Simulation summary

compound  space group  case  functional  remark  result
ordered CoNiSi1.5Ge0.5  Pm  1/1 superlattice  MS2  -  density of states within about 0.4 eV of the Fermi level 0.324 states/eV per atom
Li2AgAuPd2O4  Pmm2  1 + 1 superlattice  RPBE  -  calculated band gap 0.4 eV
ordered Mo0.5W0.5GeSi  Aem2  2/2 superlattice  DFT (LDA)  -  volume 14 Å³ per atom
cubic CsGeBr3  Pm-3m  -  DFT-r2SCAN  -  density 4.369 g/cm³; mean distance to the nearest neighbour 2.995 Å; lattice constant a 5.531 Å; mean distance from Ge to its 6 nearest neighbours 2.766 Å
CdZnAsI  R3m  -  DFT-PBEsol  -  formation energy -0.2 eV per atom
In2SeS  -  sheet, two layers, turned 180°, Se over In  DFT (LDA)  doubtful  ionization potential 6.2 eV
NiC  Cmcm  -  DFT-PBE  doubtful: it includes the strain energy of another functional's geometry  formation energy 0.6 eV per atom
MoS2  -  freestanding sheet, two stacked monolayers, same orientation, sulfur over hollow sites  rev-vdW-DF2  -  calculated smallest direct gap 1.702 eV